Within PBEsol, Cr<sub>6</sub>O [P-31m] is found to have a density of 7.346 g/cm³, a mean distance to the nearest neighbour of 1.916 Å, a lattice constant a of 4.521 Å, a lattice constant c of 4.189 Å and a mean distance from the Cr site to its first shell of neighbours of 1.916 Å. Within r²SCAN, TlGa4AlSb6 [P3m1] is found to have a density of 5.670 g/cm³, a mean distance to the nearest neighbour of 2.675 Å, a lattice constant a of 4.402 Å, a lattice constant c of 21.65 Å and a mean distance from the Tl site to its 4 nearest neighbours of 2.816 Å. Sc<sub>2</sub>GeS [I-42d] was studied in r²SCAN, where its density equals 3.040 g/cm³, its mean distance to the nearest neighbour equals 2.575 Å, its lattice constant a equals 5.876 Å, its lattice constant c equals 12.31 Å and its mean distance from the Sc site to its 4 nearest neighbours equals 2.586 Å. IrNiIn<sub>4</sub> [P4/mmm] was studied in r²SCAN, where its density equals 9.579 g/cm³, its mean distance to the nearest neighbour equals 2.698 Å, its lattice constant a equals 4.438 Å, its lattice constant c equals 6.249 Å and its mean distance from the In site to its 10 nearest neighbours equals 2.966 Å.